Computed values

* ZrTi2Nb2N5 (110) in I4mm, 6.5 Å film: HSE06 hybrid DFT (remark: doubtful) density of states within about 0.2 eV of the Fermi level 0.302 states/eV per atom
* Ti5Te (100) in Cmmm, 6.0 Å film: r2SCAN meta-GGA work function 3.80 eV
* InGaAl2Sb4 in P-42m, Ge_In, 1 in 6: SevenNet-0 (machine-learned potential) substitution energy 0.32 eV
* CaC2N2S2 in C2/c: GGA-PBEsol formation energy -0.43 eV/atom
* YFe4As2 in P42/mnm, Ge_As, 1 in 8: GGA-PBEsol substitution energy 0.37 eV
* SrPb2Te3 (11-20) in P-3m1, 11.5 Å film: HSE06 hybrid DFT surface energy 0.44 J/m2
* MoCu3Te4 in P-43m, Cu_i^0, 32-atom cell: HSE06 hybrid DFT density of states within about 0.4 eV of the Fermi level 0.593 states/eV per atom
* MnGaSi in I4/mmm: r2SCAN meta-GGA lattice constant a 2.941 Å, lattice constant c 18.32 Å
* Ti3CuAl2 (001) in P2/m, 6.8 Å film: vdW-DF3-opt2 (remark: doubtful: it includes the strain energy of another functional's geometry) surface energy 1.96 J/m2
* FePd7 in Fm-3m, neutral N interstitial, 32-atom cell: r2SCAN meta-GGA largest shift of a host atom 0.110 Å
* AuTlBr4 in C2/m, 2D form, 4 layers: HSE06 hybrid DFT electron affinity 5.75 eV
* SiTe2 (silicon ditelluride) in Ibam: rSCAN (remark: doubtful: it includes the strain energy of another functional's geometry) formation energy -0.07 eV/atom
* Ba2Sr2Zn in Fmmm: r2SCAN meta-GGA volume 48.7 Å³/atom
* MgZn3SeSTe2 in C2: optPBE-vdW calculated band gap 1.07 eV
* FeCuPt3Pd4 in Fmm2: GGA-PBEsol density of states within about 0.4 eV of the Fermi level 0.958 states/eV per atom, spin polarisation near the Fermi level -10.96 %, largest spin moment on one atom 3.199 μB, energy of mixing from FePt4Pd4 and FeCu4Pd4 in the I4/mmm structure -17.12 meV/atom
* TiCo2Al3 in P4/mmm, (110) surface, 7.9 Å film: r2SCAN meta-GGA magnetic moment 0.30 μB/atom
* TaNb2Al (110) in P4/mmm, 11.9 Å film: GGA-PBEsol work function 4.82 eV
* Zr6CO in R32, N_i^0, 32-atom cell, from the pure elements: MACE-MPA-0 (machine-learned potential) formation energy -3.54 eV
* Mg3Y3PtCuAl in P3, Al_Mg^0, 27-atom cell, from the pure elements: PET-OMat-S (machine-learned potential) formation energy -0.56 eV
* Hf2VSi2Ge in Cmmm: optB86b-vdW calculated band gap 0.00 eV
* TiAu2Cu in P4/mmm: GGA-PBEsol bulk modulus 157 GPa
* CsMgAgS2 in Cmme, V_Mg^0, 30-atom cell: r2SCAN+D3(BJ) (remark: doubtful: the moment doesn't fit the electron count, so bands are partly filled on this k-mesh) net spin moment of the cell 1.667 μB, largest spin moment on one atom 0.273 μB
* Rb2PdBrCl2I in Amm2: GGA-PBEsol formation energy -1.33 eV/atom
* Cu2HgSiSe2Te2 in Fmm2: DFT-LDA (remark: doubtful: it includes the strain energy of another functional's geometry) formation energy -0.15 eV/atom
* Pd3In in Pm-3m, Lu_In, 1 in 8: HSE06 hybrid DFT density of states within about 0.4 eV of the Fermi level 0.505 states/eV per atom
* NaZnSeH in R-3m: r2SCAN meta-GGA lattice constant a 3.957 Å, lattice constant c 32.31 Å
* ordered Mg0.5Zn0.5Se in Pna21: GGA-PBEsol formation energy -0.93 eV/atom
* RuFeP4 in P2/m, V_Ru^0, 24-atom cell: HSE06 hybrid DFT calculated gap between filled and empty levels 0.000 eV
* Pd9Au2Zn in P4/mmm, Pd_Au^0, 24-atom cell, from the pure elements: HSE06 hybrid DFT (remark: doubtful: it includes the strain energy of another functional's geometry) formation energy 0.25 eV
* Sc3Ru2Ni in P4/mmm, Fe_Ni, 1 in 4: MACE-MPA-0 (machine-learned potential) substitution energy 1.23 eV
* SrRuRhSi2 in I-4m2: GGA-PBEsol lowest optical phonon at the zone centre (negative if imaginary) 138.2 cm⁻¹
* SnPtO4 (100) in Cmmm, 13.1 Å film: BEEF-vdW work function 7.32 eV